Simulation summary

When an isolated Sb adatom at the A-type step (square microfacet) of Ru(0001) is calculated with transition-state theory on PBEsol (remark: the same calculation in r2SCAN+rVV10 missed its lab check on barriers), the Γ_hop per path on the terrace at 25 °C is 8.8e+08 s⁻¹, the Γ_hop per path on the terrace at 100 °C is 4.1e+09 s⁻¹, the Γ_hop per path on the terrace at 250 °C is 2.4e+10 s⁻¹ and the Γ_hop per path on the terrace at 400 °C is 6.3e+10 s⁻¹.